formula  space group  method  result
Ga2Al3As4Sb  R3m, rhombohedral  r²SCAN  mean electron effective mass 0.09 m_e
Rb2TiF6  Fm-3m, cubic  B3PW91  calculated band gap 7.50 eV